Simulation summary

CePt2In6Pb(105) surface (#139) by RPBE -> vacuum work function 3.65 eV